Compound, Symmetry, Case, Method, Remark, Result
LiP5, "Pna21, no. 33", -, r2SCAN, -, average self-force constant of Li 27 N/m; average self-force constant of P 193 N/m
AgGaSiSe4, "I-4, no. 82", -, r2SCAN and r2SCAN+rVV10, signs depend on the cell's orientation, electronic contribution to the electro-optic coefficient r41 -2.74 pm/V; electronic contribution to the electro-optic coefficient r63 -2.73 pm/V; electronic contribution to the electro-optic coefficient r13 0.95 pm/V; electronic contribution to the electro-optic coefficient r51 0.96 pm/V
K2PbCr2O8, "R-3m, no. 166", -, r2SCAN, -, formation energy per atom -1.99 eV/atom
Ag2SiS3, "Cmc21, no. 36", -, r2SCAN, signs depend on the cell's orientation, piezoelectric strain constant d15 -14.1 pC/N; piezoelectric strain constant d24 -21.3 pC/N; piezoelectric strain constant d31 -4.7 pC/N; piezoelectric strain constant d32 -0.2 pC/N; piezoelectric strain constant d33 2.5 pC/N
Ba4YCuW2O12, "P4/mmm, no. 123", free holes, HSE06 + SOC, -, Seebeck coefficient at 600 K and a carrier concentration of 1e+18 cm⁻³ 746 μV/K; Seebeck coefficient at 600 K and a carrier concentration of 1e+19 cm⁻³ 547 μV/K; Seebeck coefficient at 600 K and a carrier concentration of 1e+20 cm⁻³ 349 μV/K; Seebeck coefficient at 600 K and a carrier concentration of 1e+21 cm⁻³ 156 μV/K
two-layer pseudowollastonite (CaSiO3), C2/c, electrons, r2SCAN + SOC, -, Seebeck coefficient at 600 K and a carrier concentration of 1e+18 cm⁻³ -490 μV/K; Seebeck coefficient at 600 K and a carrier concentration of 1e+19 cm⁻³ -294 μV/K; Seebeck coefficient at 600 K and a carrier concentration of 1e+20 cm⁻³ -121 μV/K
MgRuIrO6, P-31c, -, r2SCAN, without LO-TO splitting, ω_max(Γ) 673 cm⁻¹
MgGa2Se2S2, R-3m, at 300 K, r2SCAN+rVV10, -, median group velocity of heat-carrying phonons along the direction of highest thermal conductivity 2.0 km s⁻¹; median lifetime of heat-carrying phonons along the direction of highest thermal conductivity 29 ps
AgCd2GaSe4, I-42m, -, r2SCAN and r2SCAN+rVV10, -, high-frequency dielectric constant 7.06; ionic dielectric constant 3.12; index of refraction (n) 2.66; n_max − n_min 0.017; normal-incidence reflectivity from ε_∞ 0.205; high-frequency polarizability α_∞ 33.7 Å³ per formula unit
mercury(II) hydroxide fluoride, "P212121, no. 19", electron transport, HSE06 + SOC, -, Seebeck coefficient at 900 K and a carrier concentration of 1e+18 cm⁻³ -557 μV/K; Seebeck coefficient at 900 K and a carrier concentration of 1e+19 cm⁻³ -360 μV/K; Seebeck coefficient at 900 K and a carrier concentration of 1e+20 cm⁻³ -174 μV/K
IrTe6I3, "R-3c, no. 167", -, r2SCAN+rVV10, without LO-TO splitting, ω_max(Γ) 174 cm⁻¹
KAgSe, P4/nmm, -, r2SCAN+rVV10 and r2SCAN, -, frequency ω of the strongest infrared-active mode 137 cm⁻¹; maximum IR mode intensity 167 km/mol; total IR intensity 324 km/mol; largest ω_LO among the polar modes 172 cm⁻¹
Ca4Cu3Zn, "Pmm2, no. 25", -, r2SCAN, -, dimensionless electron–phonon coupling (EPC) strength λ 0.27; partial λ of the lowest three phonon branches relative to λ_tot 30 %; superconducting critical temperature T_c 0.00 K; anisotropic T_c 0.00 K; Sommerfeld constant γ including the electron-phonon factor (1 + λ) 14 mJ/(K² mol of formula units); Fermi-level density of states g(E_F) summed over spin 0.59 per eV per atom
PbSe3, "P21/m, no. 11", -, r2SCAN + SOC, "The undoped crystal's own electrons and holes change the coefficient by 10 μV/K or more up to 10¹⁸ per cm³ at 300 K, up to 10¹⁹ at 600 K and up to 10²⁰ at 900 K, and the second set's often at heavier doping and lower temperature too. Those values hang on the gap, and on giving electrons and holes the same relaxation time. r2SCAN usually makes a gap too narrow. HSE06 gives these bands a gap of 0.39 eV", intrinsic electrical conductivity divided by the relaxation time at 300 K 0.029 ×10¹⁸ per Ω m s; intrinsic electrical conductivity divided by the relaxation time at 600 K 0.90 ×10¹⁸ per Ω m s; intrinsic electrical conductivity divided by the relaxation time at 900 K 3.6 ×10¹⁸ per Ω m s
Hf3O3N2, "Cm, no. 8", electron transport, HSE06 + SOC, -, Seebeck coefficient at 900 K and a carrier concentration of 1e+18 cm⁻³ -697 μV/K; Seebeck coefficient at 900 K and a carrier concentration of 1e+19 cm⁻³ -498 μV/K; Seebeck coefficient at 900 K and a carrier concentration of 1e+20 cm⁻³ -300 μV/K; Seebeck coefficient at 900 K and a carrier concentration of 1e+21 cm⁻³ -113 μV/K
Ag2CuSbSe4, "I-42m, no. 121", -, r2SCAN+rVV10, -, formation energy per atom -0.13 eV/atom